{"compound": "cubic LiPd2Zn", "space_group": "#225", "system": "on the lattice of LiPd2Sn", "method": "DFT (r2SCAN)", "density of electronic states g(E) within roughly 0.2 eV on either side of the Fermi level [states/eV per atom]": 0.187, "average band velocity magnitude at EF [10⁵ m/s]": 10.20}
{"compound": "PtNi3Si4", "space_group": "R3", "method": "DFT-PBEsol", "density of electronic states g(E) within roughly 0.2 eV on either side of the Fermi level [states/eV per atom]": 0.397}